{"compound": "Y₅NS₅", "space_group": "C2/m", "method": "r²SCAN", "interband ε_2 at 0.5 eV": 1.7, "interband ε_2 at 0.75 eV": 3.6, "interband ε_2 at 1 eV": 4.6, "interband ε_2 at 1.25 eV": 3.6, "interband ε_2 at 1.5 eV": 3.2, "interband ε_2 at 2 eV": 1.1}
{"compound": "MgMn4O8", "space_group": "R-3m", "method": "r2SCAN+U shifted to the HSE06 gap", "calculated absorption onset energy minus bandgap [eV]": 0.74, "direct absorption onset at α = 10 μm⁻¹ [eV]": 2.37, "absorption coefficient at 589 nm from direct transitions [per μm]": 0.73, "η_max of an ideal 0.5 μm thick solar cell (direct transitions only) [%]": 14.8}
{"compound": "VBiCsI₆", "space_group": "P312", "method": "HSE06", "max. abs. magnetic moment per V atom (within atomic spheres) [Bohr magnetons]": 2.70}
{"compound": "Pt₉Ca₃SiB₂", "space_group": "P3̄m1", "method": "r²SCAN", "interband ε_2 at 0.5 eV": 38, "interband ε_2 at 0.75 eV": 22, "interband ε_2 at 1 eV": 25, "interband ε_2 at 1.25 eV": 25, "interband ε_2 at 1.5 eV": 25, "interband ε_2 at 2 eV": 27}
{"compound": "RuFeLi₄O₆", "space_group": "C2", "method": "r2SCAN+U", "electron effective mass m_n* (density of states) [mₑ]": 9.0, "conduction band effective density of states N_c at room temperature [cm^-3]": 6.8e+20, "CB1–CB2 separation within the CBM spin channel [eV]": 0.24, "m_h* [mₑ]": 5.9, "valence-band density-of-states effective mass [mₑ]": 8.7, "N_v at room temperature [cm^-3]": 6.5e+20}
{"compound": "KGdPo2", "space_group": "R-3m", "method": "r2SCAN+rVV10", "mean Bader charge on potassium atoms [e]": 0.78, "mean Bader charge on gadolinium atoms [e]": 1.71, "mean Bader charge on polonium atoms [e]": -1.24}
{"compound": "Co₄YbBaO₇", "space_group": "Pna2₁", "method": "r2SCAN+U", "average QTAIM atomic volume of Ba [Å3]": 24.2, "average QTAIM atomic volume of Yb [Å3]": 12.4, "average QTAIM atomic volume of Co [Å3]": 10.5, "average QTAIM atomic volume of O [Å3]": 13.7}
{"compound": "Al₂EuS₄", "space_group": "Cccm", "method": "r²SCAN", "number of electrons in occupied 5d states per Eu atom": 1.2, "number of electrons in occupied 4f states per Eu atom": 7.0, "occupied Eu 4f band centre relative to the VBM [eV]": -0.06, "number of electrons in occupied 3p states per Al atom": 1.6, "number of electrons in occupied 3p states per S atom": 4.7, "occupied S 3p band centre relative to the VBM [eV]": -4.50}